DFT results

Au2Ag6P (space group Immm) by hybrid DFT (HSE06) => formation energy 0.06 eV per atom
Co2SrGeP (space group Fmm2, no. 42), Fmm2 ordering by DFT (LDA) (remark: doubtful: it includes the strain energy of another functional's geometry) => formation energy -0.74 eV per atom
Sn2IrCd (space group Cmcm, no. 63) by PET-OMat-S (machine-learned potential) => formation energy -0.16 eV per atom
In3BAs2Sb2 (space group Pmm2, no. 25) by hybrid DFT (HSE06) (remark: doubtful: it includes the strain energy of another functional's geometry) => formation energy 0.06 eV per atom
ZnMgPbSe3 (space group P3m1, no. 156) by DFT (r2SCAN) => formation energy -0.87 eV per atom
NaLiTlPO4 (space group I-4) by DFT (PBEsol) => formation energy -2.04 eV per atom
HfSi3Se8 (space group C2/m, no. 12) by TPSS (remark: doubtful: it includes the strain energy of another functional's geometry) => formation energy -0.37 eV per atom
In5As3S3 (space group Pmm2) by hybrid DFT (HSE06) => formation energy -0.47 eV per atom
Al4CuCoRh2 (space group R-3m, no. 166) by hybrid DFT (HSE06) => formation energy -0.79 eV per atom
MnBeTe2 (space group I-42d, no. 122) by hybrid DFT (HSE06) (remark: not the ground state) => formation energy -0.58 eV per atom
PdCs2Te2 (space group Immm, no. 71) by DFT (LDA) (remark: doubtful: it includes the strain energy of another functional's geometry) => formation energy -0.83 eV per atom
Zn6PbTe7 (space group R3m, no. 160) by DFT (PBEsol) => formation energy -0.34 eV per atom
Al6GaBN8 (space group P3m1, no. 156) by PET-OMat-S (machine-learned potential) => formation energy -1.18 eV per atom
CuZrP2 (space group P4/nmm) by DFT (r2SCAN) => formation energy -0.85 eV per atom
Ti2WVC4 (space group R-3m, no. 166) by RPA@r2SCAN => formation energy -0.60 eV per atom
Ta2Sn3Se10 (space group P-3m1) by r2SCAN+D3(BJ) => formation energy -0.58 eV per atom
La8As2Te4SeS (space group C2/m, no. 12) by DFT (r2SCAN) => formation energy -2.01 eV per atom
HfNa2Cs2Se4 (space group C222, no. 21) by AM05 => formation energy -1.35 eV per atom
Sr2PdPt5Al4 (space group Cmmm) by DFT (PBEsol) => formation energy -0.99 eV per atom
Ga3In5Te4Se4 (space group P3m1, no. 156) by PBEsol+D3(BJ) (remark: doubtful: it includes the strain energy of another functional's geometry) => formation energy -0.29 eV per atom
Re2WV2 (space group R-3m, no. 166) by DFT (r2SCAN) => formation energy -0.28 eV per atom
RhOsLa2Si4 (space group Amm2, no. 38) by DFT (PBEsol) => formation energy -0.87 eV per atom
Ni15Pt (space group P-6m2, no. 187) by DFT (r2SCAN) => formation energy 0.03 eV per atom
Al4TeSe5 (space group C2, no. 5) by DFT (LDA) => formation energy -0.74 eV per atom